NaSb2NbO6 (space group P4mm) was studied in DFT-LDA, where its volume equals 14.0 Å3/atom.
TaSi4C5 (space group P3m1, trigonal) was studied in r²SCAN, where its density of states within about 0.2 eV of the Fermi energy equals 0.256 states/eV per atom.
CoFe (space group P-3m1, trigonal) (-0.5% biaxial strain in the (10-10) plane) was studied in EAM (force field), where its strain energy equals 0.350 meV atom⁻¹ and its direction-averaged in-plane stress σ_ip (positive for tension) equals -1.101 GPa.
Within GGA-PBE, Rb2Bi3 (space group Fmmm, orthorhombic) is found to have a lowest q = 0 optical phonon frequency ν_opt (minus sign if imaginary) of 24.08 cm^-1.
Within DFT-LDA, a two-dimensional structure of Cr3Se4 (+2% uniaxial strain along a shortest lattice vector) is found to have a density of states within about 0.2 eV of the Fermi energy of 0.466 states/eV per atom, a spin polarization near E_F of 90.49 %, a maximum spin magnetic moment on a single atom of 3.841 μ_B, a strain energy of 2.071 meV atom⁻¹ and a 2D uniaxial stress σ (positive in tension) of 2.199 N/m.
TiCuAl2 (space group P4/mmm) (on the lattice of CoCuAl2) was studied in SevenNet-0 (machine-learned potential) (remark: doubtful: it relaxed to a cell whose proportions differ from the given one's by over 8%), where its single-crystal elastic constant C44 equals 123.8 GPa, its polycrystalline Poisson's ratio ν (Hill average) equals 0.383, its v_L (polycrystal) equals 7.464 km/s, its aggregate shear-wave velocity V_S equals 3.248 km/s and its θ_D from elastic constants equals 470.4 K.
A sheet of VOCl was studied in GGA-PBEsol, where its work function φ equals 5.20 eV.
BaMg4Si3 (space group P4/mmm, tetragonal) was studied in PET-MAD-S 1.6 (machine-learned potential), where its ΔH_f equals -0.35 eV per atom.
Within rev-vdW-DF2, PbSn3O4 (space group Cm, monoclinic) (at 0.5 GPa) is found to have a calculated band gap E_g of 1.32 eV.
lanthanum hexaboride (space group Pm-3m, cubic) was studied in GGA-PBE, where its ΔH_f equals -0.56 eV per atom. In the lab, it shows a formation enthalpy of -400 kJ/mol (cubic hexaboride).
ordered Ge1.5Si1.5N4 (space group P-6, hexagonal) (-2% biaxial strain in the (0001) plane) was studied in PET-OMat-S (machine-learned potential), where its volume equals 11.2 Å3/atom.
Within GGA-PBE, Ba2Zr2N3F3 (space group P4mm) (-1.5% biaxial strain in the (001) plane) (remark: doubtful: the k-mesh, or the interpolation on it, may be too coarse) is found to have a density of states within about 0.2 eV of the Fermi energy of 0.134 states/eV per atom.